Computed values

Calculations on the (11-22) surface plane of LaFeTeO6 (P312) with r2SCAN yield a surface formation energy of 1.1 J/m2.

Calculations on K2Zn2O3 (P21/c) with derived from HSE06, and from the study of doping limits (r2SCAN, against HSE06's band edges) yield an energy difference between the n-type and p-type doping limits of 3.21 eV.